formula & space group & system & method & remark & result & lab value \\
\hline
tetragonal cadmium fluoride(110) surface & P42/mnm, tetragonal & film 7.2 angstroms in thickness & HSEsol+SOC & - & VBM depth below vacuum 9.64 eV & CdF2 (Fm-3m): ionisation energy 11.7 eV (photoemission threshold, Ar-sputtered and annealed surface, UPS) \\
monoclinic Mn3Ir2Se8 & C2/m, monoclinic & - & MACE-MPA-0 (machine-learned potential) & not the ground state & ΔHf -0.36 eV/atom & - \\
orthorhombic ordered InAs0.5Sb0.5 & Pmc21, orthorhombic & V_Sb^{×} defect, simulation box of 32 atoms & LDA & doubtful & net spin magnetization integrated over the cell 0.000 μ_B; largest on-site spin moment 0.000 μ_B & - \\
tetragonal tungsten trioxide & P4/ncc, tetragonal & Ni_W defect, x_Ni = 25% & PBEsol+SOC & - & net spin magnetization integrated over the cell 2.077 μ_B; largest on-site spin moment 0.825 μ_B; maximum absolute site-resolved orbital moment m_orb 0.045 μ_B & - \\